Calculated properties

crystal & space group & system & method & remark & bulk modulus B [GPa] & experiment \\
\hline
Ir4Mg3Si & I4/mmm & on the lattice of Ir4Zn3Si & r2SCAN & - & 244 & - \\
Sc$_3$Fe$_2$Cu & #123 & - & MACE-MPA-0 (machine-learned potential) & - & 98 & - \\
Si4CSn3 & R3m & - & SevenNet-0 (machine-learned potential) & - & 55 & - \\
CuAg$_2$N & #12 & - & MACE-MPA-0 (machine-learned potential) & - & 94 & - \\
RbVN$_2$ & #227 & - & PBEsol & - & 110 & - \\
cubic perovskite BaMoO$_3$ & #221 & - & PBEsol+U & - & 198 & - \\
RuNi3 & Pm-3m & on the lattice of RuPd3 & r2SCAN & - & 59 & - \\
AlPS$_2$Se$_2$ & #1 & - & MACE-MPA-0 (machine-learned potential) & - & 20 & - \\
BaAu$_3$Si & #129 & - & SevenNet-0 (machine-learned potential) & - & 63 & - \\
Ag$_2$CuS$_2$ & #14 & - & PET-OMAD-S (machine-learned potential) & - & 75 & - \\
Ru$_3$Cu$_2$ & #166 & - & SevenNet-l3i5 (machine-learned potential) & - & 204 & - \\
HfPtIn5 & P4/mmm & - & HISS & - & 95 & - \\
Au$_4$CuSn$_4$ & #121 & - & PBEsol & - & 90 & - \\
Hf$_4$IrZn$_3$ & #47 & - & PET-MAD-S 1.6 (machine-learned potential) & - & 129 & - \\
Ca$_3$Cu$_2$Cd$_2$P$_4$ & #164 & on the lattice of Ca3Cu2Zn2P4 & PBEsol & - & 96 & - \\
Sc$_5$Co$_4$Pb & #123 & - & r2SCAN & doubtful & 82 & - \\
Ta$_5$WCo$_4$ & #123 & - & EAM (force field) & - & 173 & - \\
CuBiO$_2$ & #11 & - & MACE-MPA-0+D3(BJ) (machine-learned potential) & - & 54 & - \\
V$_2$MnPd$_9$ & #123 & - & PBEsol & - & 203 & - \\
MnAl & #221 & - & r2SCAN & doubtful: the cell is unstable against strain in DFT & 99 & - \\
Zr$_2$CoNiBi$_2$ & #115 & - & PBEsol & - & 126 & - \\
LiIn3 & Pm-3m & - & SevenNet-l3i5 (machine-learned potential) & - & 33 & - \\
SmTi$_2$AlN & #123 & - & PET-OMat-S (machine-learned potential) & - & 117 & - \\
WGe2 & P6222 & - & HSE06 & - & 199 & - \\
CrRu$_2$Rh$_6$ & #12 & - & PBEsol & - & 303 & - \\
face-centered cubic Pt & - & - & PBEsol & - & 290 & bulk modulus 278.3 GPa (298 K, isothermal) \\
Co$_3$Pt$_5$ & #123 & - & PBEsol & - & 261 & - \\
Ru2As3P & Pm & - & PBEsol & - & 178 & - \\
SrSb$_4$O$_6$Br$_2$ & #139 & - & rVV10 & - & 48 & - \\
Y$_6$O$_3$N$_2$ & #12 & - & SevenNet-l3i5 (machine-learned potential) & - & 133 & - \\
RuPt$_6$Ag$_3$ & #156 & - & MACE-MPA-0 (machine-learned potential) & - & 181 & - \\
MnPd3Ni12 & P4/mmm & - & PET-OMat-S (machine-learned potential) & - & 183 & - \\